DFT results

With optB88-vdW, we obtain for WMoAgLaO8 [I-4] (remark: doubtful: it includes the strain energy of another functional's geometry) an energy of mixing from LaAgMo2O8 and LaAgW2O8 in the I-4 structure of -1.088 meV/atom.